1. hafnium orthosilicate (HfSiO4) in I41/amd, Sb at the Hf position, charge -2, spin 1/2, about D2d symmetry, nucleus: Sb with 4 O at 2.25 Å, part of the defect and with the most spin: DD-PBE0 on HSE06 geometries (remark: this charge is never the stable one; the isotropic part lacks core polarization) ¹²¹Sb isotropic hyperfine parameter a -754 MHz, anisotropic ¹²¹Sb hyperfine constant b (A∥ = a + 2b) 629 MHz
2. germanium (Ge), Sb-vacancy complex, at the measured lattice, charge -2, spin 1/2, about Cs symmetry, nucleus: Sb with 3 Ge at 2.64 to 2.65 Å, part of the defect, 3.37 Å from the atom with the most spin: PBEsol on HSE06 geometries (remark: probably depends on the cell's size; the isotropic part lacks core polarization; in a test radical the isotropic part was over 25% off the all-electron value) ¹²¹Sb isotropic hyperfine parameter a -21.3 MHz, anisotropic ¹²¹Sb hyperfine constant b (A∥ = a + 2b) -1.21 MHz